Compound  Case  Method  Remark  Fermi-contact hyperfine coupling a for silicon-29 [MHz]  ²⁹Si dipolar hyperfine coupling T (A∥ = a_iso + 2T) [MHz]
3C-SiC  boron–vacancy defect pair (B_Si–V_Si), 3C polytype, charge -1, spin 1, about Cs symmetry, nucleus: Si with 4 C at 1.84 to 1.90 Å, 1.84 Å from the atom with the most spin  DD-PBE0 on HSE06 geometries  the ground state is unsure; may be spin-contaminated; the isotropic part lacks core polarization  13.6  0.18